Calculated properties

When Sc3RhAl3Sn2 (P-62m, no. 189) is calculated with r²SCAN, the partial DOS of Sc 3d states at E_F per eV and Sc atom is 0.55, the partial DOS of Rh 4d states at E_F per eV and Rh atom is 0.23, the partial DOS of Al 3p states at E_F per eV and Al atom is 0.14, the partial DOS of Sn 5s states at E_F per eV and Sn atom is 0.009 and the partial DOS of Sn 5p states at E_F per eV and Sn atom is 0.082.